DFT results

crystal, symmetry, system, method, remark, result
"hydroxylated α-Al2O3(0001), with 15.3 bridging OH per nm²", -, "Ti atom (bonded to 4 O, and to O of the surface) of intact adsorbed Ti(OEt)4, coverage 0.73 per nm²", r2SCAN on r2SCAN+rVV10 geometries, "less sure, as electrons probably drifted into a level that the hole pulls down", atoms-in-molecules (AIM) charge on Ti with the core vacancy present and its charge counted 2.03 e; increase in the adsorbate's Bader electron population with the core hole (an overestimate of the charge transfer) 0.29
Ti_Ir in a-Ir45Ta55, -, mean over sites, r2SCAN meta-GGA, a learned potential made the glass, "Bader effective charge of Ti, positive for electron loss 1.30 e; V_Bader(Ti) 9.7 Å3; magnetic moment of the titanium atom, m(Ti) 0 μB; NN distance around Ti 2.52 Å"
bare anatase TiO2(101), -, "surface Ti atom (bonded to 5 O, and to F of the adsorbate; 0.6 Å below the adsorbate-free surface's top heavy atom) beside reacted ClF3 (split into ClF2 (on O) and F (on Ti)), coverage 0.86 per nm²", r2SCAN on r2SCAN+rVV10 geometries, "other products may be lower; less sure, as electrons probably drifted into a level that the hole pulls down", atoms-in-molecules (AIM) charge on Ti with the core vacancy present and its charge counted 2.15 e
monoclinic HfO2(-111) fluorinated to 18.3 F atoms/nm², -, "Ti atom (bonded to 4 Cl, and to 2 F of the surface) of intact adsorbed TiCl4, coverage 0.76 per nm²", r2SCAN on r2SCAN+rVV10 geometries, "the surface is metastable, as it has a lower form; partly dissociated, with a bond stretched by over 18%; a bond of the surface opens", ground-state Bader charge of Ti 2.10 e; atoms-in-molecules (AIM) charge on Ti with the core vacancy present and its charge counted 1.88 e; increase in the adsorbate's Bader electron population with the core hole (an overestimate of the charge transfer) 0.21
IrSi, #62, "vacancy-mediated titanium diffusion, on Ir's site, paired with a vacancy of Ir, axes b < a < c", r2SCAN meta-GGA, -, "QTAIM charge of Ti in the ground-state configuration 1.49 e; m_Ti, lowest-energy state 0 μB; relaxation volume Ω_rel of the lowest-energy state -2.3 Å3; shortest Ti-Si distance in the lowest-energy state 2.51 Å; shortest Ti-Ir distance in the lowest-energy state 2.68 Å"
HfC, #225, "vacancy-mediated titanium diffusion, on Hf's site, paired with a vacancy of Hf", r2SCAN meta-GGA, -, "QTAIM charge of Ti in the ground-state configuration 1.76 e; m_Ti, lowest-energy state 0 μB; relaxation volume Ω_rel of the lowest-energy state -2.3 Å3; shortest Ti-C distance in the lowest-energy state 2.09 Å"
bare TiN(100), -, "surface Ti atom (bonded to 5 N, and to Cl of the adsorbate; level with the adsorbate-free surface's top heavy atom; one of 3 alike) beside reacted GaCl3 (split into ClGa (on Ti) and 2 × Cl (on Ti)), coverage 0.86 per nm²", r2SCAN on r2SCAN+rVV10 geometries, other products may be lower, ground-state Bader charge of Ti 1.91 e; atoms-in-molecules (AIM) charge on Ti with the core vacancy present and its charge counted 1.53 e; range of initial-state Ti 2p3/2 core-level shifts among like atoms (max − min) 0.08 eV
titanium interstitial in amorphous Al2O3, -, "charge +3, mean over cells' lowest sites", r2SCAN meta-GGA, a learned potential made the glass, "Bader effective charge of Ti, positive for electron loss 2.01 e; total magnetisation 1 μB"